amorphous InGaZnO4 (cooled at 3 K/ps), Zn atom (bonded to 4 O; 3.68 Å from the defect) at an O vacancy (charge +2; the missing O was bonded to 3 In and 1 Zn; nearest metals In at 2.2 Å, In at 2.3 Å, In at 2.6 Å, Zn at 2.7 Å and Ga at 3.1 Å) / DFT (r2SCAN) (remark: such values missed their lab check; a learned potential made the glass) / quadrupole coupling C_Q of ⁶⁷Zn: 17.4 MHz / field-gradient asymmetry η: 0.89